Simulation summary

- SrLu2O4 (space group Cmcm): r2SCAN max. polar LO freq. 626 cm-1
- cubic trilithium bismuthide: r2SCAN 1D u_rms(Li) at 0 K 0.105 Å, 1D u_rms(Bi) at 0 K 0.038 Å
- half-Heusler VCoGe: r2SCAN α_e 0.184, e⁻ polaron binding energy 8.6 meV, polaron effective mass m*_p (electron) 0.47 m₀, hole Fröhlich parameter α_h 0.315, E_b (hole polaron) 15 meV, hole-polaron mass m_pol 1.6 m₀
- monoclinic Cu2CdSiTeS3 (space group Cm, #8): HSE06 with spin–orbit coupling S (undoped, highest-σ direction, 900 K) -334 uV/K, zero-doping Seebeck coefficient at 900 K in the second most conductive principal direction -716 uV/K, 900 K undoped thermopower along the axis of third-highest σ -758 uV/K